Computed values

Compound	Space group	Case	Functional	Remark	Result
AuAl2	Fm-3m	V migration by the vacancy mechanism, on Al's site, paired with a vacancy of Al	PBEsol on r2SCAN geometries	the same calculation in r2SCAN missed its lab check	Q at fixed vacancy concentration 0.94 eV
a Si vacancy near the interface of Hf0.5Zr0.5O2/SiO2 on Si(001)	-	7.2 Å into the Si from interface 1, the upper (001) face of Si against SiO2, at a site bonded to 4 Si	HSE06	one site in one model; one charge is only metastable; a nearby site is lower; a lower state of another sort isn't counted; this method missed its lab check	vertical charge transition level above the Si VBM (charge +2 → +1) 0.03 eV; relaxation energy after the vertical transition from charge +2 to +1 0.15 eV; vertical charge transition level above the Si VBM (charge +1 → +2) -0.29 eV; relaxation energy after the vertical transition from charge +1 to +2 0.18 eV; ΔQ (+2/+1) 2.1 amu^½ Å
hydroxylated (101) surface of α-cristobalite SiO2 with 4.9 single silanol groups nm⁻²	-	etch step (*CH2)(*O)2SiF + HF(g) + NH3(g) → (*O)2SiF2 + *CH3 + NH3(g) (HF breaking the Si-C back bond, with NH3 as the proton's relay; CH2 in place of one of the site's O neighbours), surface area of 1.63 nm² per cell	rev-vdW-DF2//r2SCAN+rVV10	not checked against measurements	combined adsorption energy of the two reactant molecules before reaction (negative = exothermic) -1.51 eV; E_rxn, isolated reactants to isolated products -0.36 eV; energy of the adsorbed products relative to the separated reactants, before desorption -0.92 eV; desorption energy of the gaseous reaction product 0.56 eV
gaseous Te(CF3)2	-	name: bis(trifluoromethyl)tellurium	G0W0@ωB97X-D3(BJ)//ωB97X-D3(BJ)	not checked against measurements	binding energy of the occupied level numbered 8 from the HOMO, degenerate sets counted once 17.9 eV; binding energy of the occupied level numbered 9 from the HOMO, degenerate sets counted once 19.8 eV; binding energy of the occupied level numbered 10 from the HOMO, degenerate sets counted once 20.6 eV; binding energy of the occupied level numbered 11 from the HOMO, degenerate sets counted once 22.1 eV; binding energy of the occupied level numbered 12 from the HOMO, degenerate sets counted once 23.8 eV; binding energy of the occupied level numbered 13 from the HOMO, degenerate sets counted once 24.2 eV